r²SCAN+rVV10 gives A15 Ti₃Pt a density of electronic states g(E) within roughly 0.4 eV on either side of the Fermi level of 1.146 states/eV per atom.

HSE06 gives the Sn₃Ge₄C(112̄0) surface [P3m1, no. 156] (10.1 Å thin film) a density of electronic states g(E) within roughly 0.2 eV on either side of the Fermi level of 0.217 states/eV per atom.

PET-OMat-S (machine-learned potential) gives ordered Hf₀.₂₅Ti₁.₇₅CN [R3m, no. 160] a bulk modulus K of 252 GPa.

r²SCAN+SOC predicts that ordered In₀.₂Ga₀.₈As₀.₄Sb₀.₆ [R3m, no. 160] has a density of electronic states g(E) within roughly 0.4 eV on either side of the Fermi level of 0.024 states/eV per atom.

r2SCAN gives the AgSn(110) surface [I4/m, no. 87] (7.5 Å thin film) a mean nearest-neighbor separation of 2.888 Å, a separation of the film's two opposite outermost atomic planes of 6.376 Å and a min. internuclear distance of 2.848 Å.

PBEsol+SOC gives the CsCl-type neptunium arsenide(110) surface (9.7 Å thin film) a work function Φ of 3.83 eV.

HISS gives the KCuH₂(110) surface [C2/m, no. 12] (8.3 Å thin film) an electron affinity χ of 1.15 eV.

r²SCAN+D3(BJ)-ATM predicts that a substitutional Zn impurity at the Ga site (site 4 of 5) in ordered In₀.₃₇₅Ga₀.₆₂₅Se₀.₇₅S₀.₂₅ [Pm, no. 6] (1 out of 10) has a calculated largest Eg near the Fermi energy of 1.012 eV and a calculated electronic gap between occupied and empty levels of 0.000 eV.

HSE06 gives CoAsTe [P213] a calculated largest Eg near the Fermi energy of 1.042 eV and a calculated electronic gap between occupied and empty levels of 1.042 eV.

LDA predicts that a substitutional F impurity at the S site in Cu₃AsS₄ [P4̄3m, no. 215] (1 out of 16) has an energy of substitution of -1.80 eV.

mBJ gives a substitutional Sb impurity at the Cd site (next to 4 Se) in Cd₃Se₂Te [P31m, no. 157] (1 out of 18) a calculated electronic gap between occupied and empty levels of 0.910 eV.

HSE06 predicts that the ScPd₅Zn₄(110) surface [P4/mmm, no. 123] (6.7 Å thin film) (remark: doubtful: it includes the strain energy of another functional's geometry) has a surface energy σ of 1.13 J/m2.

r²SCAN+rVV10 gives a neutral Cl self-interstitial in CsCaMnCl₆ [C2, no. 5] (27-atom cell, chemical potentials of the pure elements) (remark: doubtful: it includes the strain energy of another functional's geometry) a defect formation energy of -0.56 eV.

r2SCAN gives Ti substituting for Mo in Mo2C [P-31m] (1 in 18) a density of electronic states g(E) within roughly 0.4 eV on either side of the Fermi level of 0.586 states/eV per atom.

HSE06 gives Co₃RhAs₄S₄ [R3, no. 146] a threshold energy for strong absorption (10 per micrometer) of 2.370 eV, a reflectivity at 589 nm of 39.69 %, a refractive index n (λ = 589 nm) of 4.405, a k at 589 nm of 0.049, a refractive index n (λ = 193 nm) of 2.121 and a k at 193 nm of 2.507.

PET-OMat-S (machine-learned potential) gives a neutral N vacancy in Sr₂PtAuN [P4/mmm, no. 123] (30-atom cell, chemical potentials of the pure elements) a defect formation energy of 1.53 eV.

r2SCAN predicts that a neutral Sc vacancy in a sheet of ScSeCl (36-atom host supercell) has a total spin moment per cell of 1 Bohr magnetons and a maximum local spin moment of 0.504 Bohr magnetons.

MACE-MPA-0 (machine-learned potential) predicts that YLu3Ni16Cd4 [P-43m] has a modulus of rigidity (Hill average) of 55.75 GPa, a Hill-averaged Young's modulus of 146.3 GPa, a frequency of the highest optical mode at Γ in the computed cell of 257.0 cm⁻¹, an enthalpy of mixing ΔH_mix from the F4̄3m end members YNi₄Cd and LuNi₄Cd of 0.002 meV atom⁻¹, a VRH Poisson's ratio of 0.312 and a longitudinal wave velocity of the polycrystalline aggregate of 4.589 km s⁻¹.

r2SCAN gives Ti4Ag3AuZn8 [I4/mmm] a density of electronic states g(E) within roughly 0.4 eV on either side of the Fermi level of 0.866 states/eV per atom.

rev-vdW-DF2 predicts that the ordered In₀.₂₅Al₀.₇₅P₀.₅As₀.₅(112̄0) surface [R3m, no. 160] (4.0 Å thin film) has an ionization energy of 5.75 eV.

PBEsol+DMFT predicts that a substitutional Hg impurity at the Ga site in D03 Fe₃Ga (25% Hg substitution) has a largest lasting magnetic moment of any d shell in the paramagnetic regime of 2.336 Bohr magnetons and a largest instantaneous d-electron local moment of 2.611 Bohr magnetons.

PBEsol predicts that Sc4Ga2AlBN8 [P1] (remark: doubtful) has a hole effective mass (harmonic mean over directions) of 1.498 m₀.

r2SCAN gives the (010) surface of Ca2VO4 [Pbam] (13.7 Å film) a total magnetic moment per atom of 0.14 Bohr magnetons per atom.

r2SCAN predicts that a substitutional Cd impurity at the Nb site in C15 NbCr₂ [Fd3̄m, no. 227] (1 out of 8) has a density of electronic states g(E) within roughly 0.4 eV on either side of the Fermi level of 0.814 states/eV per atom.

r2SCAN gives a substitutional Cr impurity at the Ca site in CaCu₂O₃ [Pmmn, no. 59] (1 out of 8) (remark: doubtful) a total spin moment per cell of 3.328 Bohr magnetons.

PBEsol gives the (110) surface of Ti4Ta2C5 [C2/m] (8.8 Å film) a density of electronic states g(E) within roughly 0.2 eV on either side of the Fermi level of 0.529 states/eV per atom.

PBEsol gives a slab model of the (001) surface of Sc₃BiTe₂ (thickness: approx. 12 Å, indexing: ordered cell, substitution: S for outermost Te) a mean nearest-neighbor separation of 2.749 Å, a thickness t measured between outermost atomic centres of 10.10 Å and a shortest interatomic distance between a substituted site and the remainder of the film of 2.529 Å.

HISS gives the Ni₂Cu(001) surface [I4₁/amd, no. 141] (5.2 Å thin film) a calculated E_gap of 0.00 eV.

r2SCAN predicts that the ZrMoSi(100) surface [Pnma, no. 62] (10.4 Å thin film) has a work function Φ of 3.03 eV.

TPSS predicts that a neutral Si vacancy (site 7 of 7) in ordered Sn₀.₅Si₃.₅C [Cm, no. 8] (30-atom cell, chemical potentials of the pure elements) (remark: doubtful: it includes the strain energy of another functional's geometry) has a defect formation energy of 2.08 eV.

TASK gives Ga substituting for Si in GeSiN2O [Cc] (25% Ga) a total spin moment per cell of 1 Bohr magnetons and a maximum local spin moment of 0.282 Bohr magnetons.

PET-OMat-S (machine-learned potential) predicts that LaScHfPt₂ [F222, no. 22] has a C44 of 15.73 GPa, a VRH Poisson's ratio of 0.395, a longitudinal wave velocity of the polycrystalline aggregate of 3.540 km s⁻¹, a transverse sound velocity vt of the polycrystalline aggregate of 1.476 km s⁻¹ and a ΘD (elastic) of 174.2 K.